Calculated properties

| Formula | Symmetry | Method | Remark | CBM effective mass [m_0] |
|---|---|---|---|---|
| tetragonal HfZrN$_{2}$O | I4mm | mBJ | doubtful | 0.43 |
| Na2SiTeO6 | R3 | r²SCAN | - | 0.54 |
| tetragonal LiCuGa$_{2}$Se$_{4}$ | I$\bar{4}$ | vdW-DF | - | 0.12 |
| YGaCO | P63mc | r²SCAN | - | 0.63 |
| orthorhombic Cs$_{2}$PdTe$_{2}$ | Immm | PBEsol | - | 0.61 |
| Zn3WN4 | I-42m | PBEsol | - | 0.65 |
| monoclinic Cd$_{3}$BiI$_{3}$ | Pm | HSE06 | - | 0.10 |
| trigonal Ti$_{2}$Sn$_{3}$S$_{7}$Se$_{3}$ | P3m1 | HSE06+D3(BJ) | - | 0.78 |
| cubic MgTiRhGa | F$\bar{4}$3m | MS1 | - | 1.57 |
| half-Heusler TaPtGa | - | vdW-DF3-opt1 | - | 0.18 |
| Pb4SSe2Te | Pmm2 | TASK | doubtful | 0.33 |
| orthorhombic ordered ZnS$_{0.4}$Se$_{0.4}$Te$_{0.2}$ | Imm2 | AK13 | - | 0.24 |
| KRhO2 | P63/mmc | HLE16 | doubtful | 2.92 |
| rhombohedral Hf$_{3}$Si$_{4}$C$_{7}$ | R3m | r²SCAN | doubtful | 0.63 |
| cubic Ba$_{4}$O$_{3}$ | P$\bar{4}$3m | BEEF-vdW | doubtful: the gap is so narrow that the bands may be inverted | 0.26 |
| cubic Fr$_{2}$LuAgBr$_{6}$ | Fm$\bar{3}$m | TASK | - | 0.33 |
| trigonal Sr$_{2}$SF$_{2}$ | P$\bar{3}$m1 | TASK | - | 0.73 |
| rhombohedral Cd$_{2}$Pb$_{2}$SnS$_{5}$ | R3m | PBEsol+U | doubtful | 0.19 |
| orthorhombic ScTaN$_{2}$O | Pmc2$_{1}$ | PBEsol | - | 0.71 |
| orthorhombic CsCuCdS$_{2}$ | Cmme | PBEsol | - | 0.36 |
| rhombohedral Al$_{3}$B$_{2}$P$_{3}$As$_{2}$ | R3m | PBEsol | - | 0.35 |
| BaBeGeO4 | Cm | PBEsol | - | 0.46 |
| rhombohedral KMgN$_{3}$O$_{6}$ | R3 | PBEsol | - | 3.55 |
| trigonal Hg$_{3}$Zn$_{3}$S$_{4}$Se$_{2}$ | P3m1 | r²SCAN | - | 0.08 |